formula & space group & system & functional & result \\
\hline
cubic CsPaO3 & Pm-3m & - & r2SCAN meta-GGA & formation energy -3.30 eV atom⁻¹ \\
trigonal ZnGeTeO6 & P312 & - & G0W0@r²SCAN & minimum vertical gap from one-shot GW before the excitonic correction 4.77 eV \\
high-temperature clinoenstatite (MgSiO3) & C2/c & - & strained cells' stresses (r²SCAN) & P-wave modulus M as provided to AMSET 215 GPa \\
orthorhombic Na2AuBi & Cmcm & - & r2SCAN meta-GGA & rigidity modulus 13 GPa; tensile modulus 34 GPa \\
cubic Nb2MoRu & Fm-3m & - & r2SCAN meta-GGA & average volume per atom 16.2 A^3/atom \\
calcite-type scandium borate & R-3c & temperature: 300, mass of: Sc, mass: 69.7 & Boltzmann equation in the hybrid HSE06, with Sc's mass set to 69.7 & κC/(κP + κC) at room temperature (phonon BTE, HSE06, mass substitution on one element) 2.00 %; relative contribution of four-phonon processes to the scattering of heat-carrying modes at room temperature, from the HSE06 Boltzmann transport equation with the atomic mass of one element modified 4.0 %; phonon mean free path at 50% cumulative lattice thermal conductivity at room temperature (BTE, HSE06, one element's mass changed) 34.5 nm; a-axis phonon thermal conductivity κph at room temperature from HSE06 Boltzmann transport with one element's mass artificially changed 14.86 W/m·K; BTE-calculated LTC along the b axis at room temperature using the HSE06 hybrid functional with one element assigned a different mass 14.86 W/m·K; κph parallel to c at room temperature from the Peierls–Boltzmann equation at the HSE06 level, with one element assigned a different mass 13.52 W/m·K \\
trigonal TmAl2Ge2 & P-3m1 & - & r²SCAN with the coupling to phonons & Sommerfeld constant from r2SCAN with any spin-orbit coupling correction included 4.09 mJ/(mol K²) \\
orthorhombic Y2ZnS & Cmcm & - & r2SCAN meta-GGA & rigidity modulus 43 GPa; tensile modulus 109 GPa \\
orthorhombic W2FeB2(110) slab & Immm & - & r2SCAN meta-GGA & workfunction 4.61 eV \\
orthorhombic Y2TeS2 & Pnma & - & HSE06 hybrid DFT & calculated energy gap 0.75 eV \\
monoclinic Rb2HgSnS4 & C2 & - & r²SCAN+rVV10 & rigidity modulus 11 GPa; tensile modulus 29 GPa \\
tetragonal Cd4MnTe5(210) slab & I-4 & - & r2SCAN meta-GGA & γ_surf 0.29 J/m^2 \\
LaCF & C2/m & - & r2SCAN meta-GGA & density 5.67 g/cm3; E_compound − E_competing phases -23 meV atom⁻¹; atomization energy per atom 6.36 eV atom⁻¹; Fermi-level density of states 0.26 per eV per atom \\
D019 Mn3Ga(10-10) slab & P63/mmc & - & r2SCAN meta-GGA & workfunction 4.34 eV \\
tetragonal Ta5As4 & I4/m & - & r²SCAN+rVV10 & rigidity modulus 82 GPa; tensile modulus 206 GPa \\
orthorhombic BaCaSn & Pnma & - & r2SCAN meta-GGA & density 4.30 g/cm3; E_compound − E_competing phases -58 meV atom⁻¹; atomization energy per atom 3.27 eV atom⁻¹ \\